Calculated properties

| compound | case | theory | remark | H···O hydrogen bond distance [Å] |
|---|---|---|---|---|
| hydroxylated monoclinic ZrO2(-111), with 4.5 bridging OH per nm² | band of the O-H stretch of weakly hydrogen-bonded OH bonded to two Zr (one mode per cell) at the reacting site after the step O-H* + HfCl4 → O-HfCl3* + HCl, 1.3 nm² cell | r2SCAN+rVV10 | the product may have lower forms | 2.38 |